Crystal & Space group & Case & Functional & D(E) averaged from about 0.4 eV below to about 0.4 eV above E$_F$ [states/eV per atom] \\
\hline
hexagonal vanadium diboride & - & Ta$_\text{V}$ defect, site fraction 1/8 & r²SCAN & 0.378 \\
SrMgCu2Ga2 & C2/m & - & r2SCAN+SOC & 0.358 \\